Computed values

With MACE-MPA-0 (machine-learned potential), we obtain for rhombohedral CoCu (R-3m) a Debye characteristic temperature from elastic data of 434.8 K.